At the HSE06 on r²SCAN geometries level, an O atom (bonded to 1 Ga and 3 Zn; 2.96 Å from the defect) at an O vacancy with one H 3.6 Å away (charge -1; as H on metal; the missing O was bonded to 4 Zn; the metals nearest to the vacant site are Zn at 1.6 Å, In at 1.6 Å, Zn at 1.9 Å, Zn at 3.3 Å and Zn at 3.5 Å) in amorphous indium gallium zinc oxide with an atomic ratio of In:Ga:Zn = 1:3:6 (remark: such values missed their lab check; a learned potential made the glass; metals trap two of the electrons, and in HSE06 such forms are almost never as stable as charge +1; the sign means little, as η is near 1) shows a quadrupole coupling C_Q of ¹⁷O of 2.11 MHz. At the PBEsol (partly with r²SCAN force constants) + T-matrix and Boltzmann transport level, a H dopant on an O site (H$_{O}$) in monoclinic zirconium(IV) oxide (space group P2$_1$/c, monoclinic) (three-coordinate oxygen site, charge state -1, without electron-phonon scattering, orientationally averaged) (remark: the same calculation in r2SCAN missed its lab check on dopants that give free carriers; the defect's scattering is probably a little low; the change in the bonds probably reaches beyond the atoms calculated; the host's anharmonic force constants fit less well than usual; rough, as an atom is too loosely held to be harmonic; sensitive to a small gap between the defect's levels) shows a threshold defect concentration (lowering the lattice thermal conductivity at 300 K by 10%) of 5.7e+19 cm⁻³. According to RPBE on r²SCAN geometries, interstitial Mn (Mn$_{i}$) diffusion in hexagonal molybdenum monophosphide (space group P$\bar{6}$m2, hexagonal) has a magnetic moment of Mn (in the lowest state) of 1.03 μB. According to r2SCAN, a C dangling bond (backed by three C, a C on a Si site of the top layer) with Al in place of the C near the interface of SiO2 on the polar faces of 4H-SiC (model 4) (1.1 Å into the 4H-SiC from interface 1, the Si face, (0001), of 4H-SiC against SiO2) (remark: one site in one model; not checked against measurements) has a passivation reaction energy (negative if exothermic) exchanging atoms with fcc Al and graphite (Fermi level at mid-gap of 4H-SiC) of -3.33 eV.